4H-silicon carbide (P63mc, No. 186), scandium dopant on a silicon site adjacent to a vanadium dopant on a silicon site, 4H polytype, charge +1, spin 1/2, on the quasi-cubic site of Si and the quasi-cubic site of Si, about C1 symmetry, nucleus: Sc with 5 C at 2.08 to 2.94 Å, part of the defect, 2.17 Å from the atom with the most spin by r2SCAN on HSE06 geometries -> N↑ − N↓ in the atom's Voronoi cell 0.101 electrons